formula & case & method & remark & binding energy (positive if bound) relative to interstitial H 5.2 Å into the β-Ga2O3 (Fermi level at the CBM of β-Ga2O3) [eV] \\
\hline
Sn on Ga's site with added H near the interface of amorphous SiO2 on β-Ga2O3(-201) & 2.6 Å into the β-Ga2O3 from interface 1 & HSE06 & one site in one model; includes a wider rearrangement of the stack; not checked against measurements & 0.37 \\